First-principles data

We ran detailed balance with unit sticking on r²SCAN+rVV10//rev-vdW-DF2 on NO_ads on molybdenum (111) (remark: the same calculation in rev-vdW-DF2 missed its lab check on binding energies) and found that its log10(k_des/s⁻¹) at 200 °C is -21.1, its log10(k_des/s⁻¹) at 300 °C is -14.5 and its log10(k_des/s⁻¹) at 400 °C is -9.8. When CH2CHCCH on Al-terminated Al3Ta(110) is calculated with detailed balance with unit sticking on optB88-vdW//rev-vdW-DF2 (remark: the same calculation in rev-vdW-DF2 missed its lab check on binding energies), the log10(k_des/s⁻¹) at 200 °C is -2.9, the log10(k_des/s⁻¹) at 300 °C is 0.9 and the log10(k_des/s⁻¹) at 400 °C is 3.7.